Calculated properties

| crystal | space group | theory | result |
|---|---|---|---|
| La1 P2 Rh2 | P4/nmm | DFT (r2SCAN) | Re ε$_r$ at 633 nm wavelength -0.03 |
| Al4 Cu1 Fe3 | P4/mmm | DFT (r2SCAN) | Re ε$_r$ at 633 nm wavelength -1.2 |
| Al1 F6 Mg1 | Fm$\bar{3}$m | DFT (r2SCAN) | Re ε$_r$ at 633 nm wavelength 1.0; imaginary part of the dielectric constant at a wavelength of 633 nm 0.25 |
| B6 Ni20 Zr3 | Fm$\bar{3}$m | DFT (r2SCAN) | Re ε$_r$ at 633 nm wavelength 0.31 |
| Ni2 Si1 Ta3 | Fd$\bar{3}$m | DFT (r2SCAN) | Re ε$_r$ at 633 nm wavelength -0.97 |
| Rh3 Te2 | Cmcm | DFT (r2SCAN) | Re ε$_r$ at 633 nm wavelength -0.39 |